When an yttrium-on-strontium substitution (Y_Sr) in cubic perovskite TiSrO3 is calculated with DD-RSH-CAM (remark: this method missed its lab check on levels), the spectral width of the emission at T = 300 K (h⁺ capture, initial q = 0) is 0.65 eV.

We ran HSE on a cerium-on-silicon substitution (Ce_Si) in β-Si3N4 (remark: not checked against measurements) and found that its spectral width of the emission at T = 300 K (h⁺ capture, initial q = -1) is 0.65 eV.

We ran HSE on a cobalt-on-magnesium substitution (Co_Mg) in Al2MgO4 spinel (Fd-3m, No. 227) (remark: this method missed its lab check on levels) and found that its PL FWHM (300 K, electron capture, initial charge +1) is 0.80 eV.

We ran HSE on a ruthenium-on-niobium substitution (Ru_Nb) in ζ-Nb2O5 and found that its spectral width of the emission at T = 300 K (h⁺ capture, initial q = -1) is 0.62 eV.

When Ti on Ge's site in rutile GeO2 (P42/mnm) is calculated with HSE (remark: this method missed its lab check on levels), the spectral width of the emission at T = 300 K (h⁺ capture, initial q = -1) is 0.68 eV.

We ran HSE on a niobium-on-indium substitution (Nb_In) in cubic InP (F-43m, No. 216) and found that its PL FWHM (300 K, electron capture, initial charge +1) is 0.23 eV.

We ran DD-RSH-CAM on Mg on Ga's site in GaAl7N8 (Cm) (an ordered alloy) (remark: this method missed its lab check on levels) and found that its PL FWHM (300 K, electron capture, initial charge 0) is 0.63 eV.

When a beryllium-on-gallium substitution (Be_Ga) in monoclinic Ga2O3 (on the 4i site with 4 O neighbours at a mean 1.85 Å) is calculated with DD-RSH-CAM (remark: this method missed its lab check on levels), the PL FWHM (300 K, electron capture, initial charge 0) is 0.83 eV.

We ran DD-RSH-CAM on a hydrogen-on-oxygen substitution (H_O) in ordered Hf0.5Zr0.5O2 (P2_1, No. 4) (an ordered alloy, on the 2a site with 2 Zr + 1 Hf + 1 O neighbours at a mean 2.21 Å) (remark: the carriers may be the host's own; a charge may not be stable; this method missed its lab check on levels) and found that its spectral width of the emission at T = 300 K (h⁺ capture, initial q = 0) is 0.66 eV.

We ran DD-RSH-CAM on a molybdenum-on-aluminum substitution (Mo_Al) in YAG (Al5Y3O12) (Ia-3d, No. 230) (on the 16a site with 6 O neighbours at a mean 1.92 Å) and found that its spectral width of the emission at T = 300 K (h⁺ capture, initial q = 0) is 0.77 eV.

When a tantalum-on-aluminum substitution (Ta_Al) in alpha-Al2O3 is calculated with HSE, the spectral width of the emission at T = 300 K (h⁺ capture, initial q = +1) is 0.79 eV.

We ran HSE on a potassium-on-magnesium substitution (K_Mg) in MgO (Fm-3m, No. 225) (remark: not checked against measurements) and found that its PL FWHM (300 K, electron capture, initial charge 0) is 0.67 eV.

We ran HSE on a bromine substitutional (Br_C) in C (Fd-3m, No. 227) and found that its spectral width of the emission at T = 300 K (h⁺ capture, initial q = 0) is 0.53 eV.

When W on Cd's site in zinc-blende CdS (F-43m) is calculated with HSE, the spectral width of the emission at T = 300 K (h⁺ capture, initial q = +1) is 0.41 eV.

When interstitial W in zinc-blende AlAs (F-43m) is calculated with HSE (remark: a lower state may be missing; this method missed its lab check on levels), the spectral width of the emission at T = 300 K (h⁺ capture, initial q = 0) is 0.25 eV.

When a tantalum interstitial defect (Ta_i) in rutile (TiO2) is calculated with DD-RSH-CAM (remark: a lower state may be missing; an unsure finite-size correction; the guest may have taken a host atom's site; this method missed its lab check on levels), the spectral width of the emission at T = 300 K (h⁺ capture, initial q = +4) is 0.68 eV.